LaAg6Al6 [C2/m], neutral B in an interstitial position (B(i)), supercell of 26 atoms by PBEsol => DOS within ~0.4 eV of EF 0.292 states/eV per atom
W7Ni6 [R-3m], (10-11) face, 4.1 Å thin film by PBEsol => γ_surf 3.31 J/m^2
alpha-Sr2VO4, (1 0 0) face, 5.7 Å thin film by HSE12s => DOS within ~0.2 eV of EF 0.065 states/eV per atom, spin polarization around the Fermi energy 100 %, largest local magnetic moment (spin contribution) 1.265 μ_B
c-Hf3N4, neutral N-site vacancy (VN), N-rich case, periodic cell with 28 atoms by PBEsol => formation enthalpy 3.45 eV
GaAl3N2P2 [P3m1], (11-20) face, 7.0 Å thin film by HSE06 => calculated E_gap 2.33 eV
V2CoNi2Si4 [I4mm], (1 0 0) face, 5.7 Å thin film by PBEsol => nearest-neighbor distance averaged over all atoms 2.285 Å, separation of the film's two opposite outermost atomic planes 4.299 Å, minimum nearest-neighbour distance 2.151 Å
La4Au3Ag [Pm], Cd-on-Ag substitution (CdAg), 1 out of 4 by vdW-DF-cx => DOS within ~0.4 eV of EF 0.931 states/eV per atom
Ga4Al4As7Sb [Cm], In substituting for Al (site 4 of 4), 1 in 8 by AM05 (remark: doubtful: it includes the strain energy of another functional's geometry) => substitution energy E_sub 0.46 eV
Pb4SSe2Te [P4/mmm], (1 1 0) face, 15.4 Å thin film by PBEsol => conduction band minimum below the vacuum level 4.00 eV
Na2ZnSiSe4 [I-4], (1 0 0) face, 10.0 Å thin film by HISS => conduction band minimum below the vacuum level 3.06 eV
CuBiS2 [R-3m], (11-20) face, 10.4 Å thin film by LDA => ionization potential (IP) 5.04 eV
Ba2SrIn [P4/mmm], La-on-Sr substitution (LaSr), 1 out of 8 by PBEsol => DOS within ~0.4 eV of EF 1.227 states/eV per atom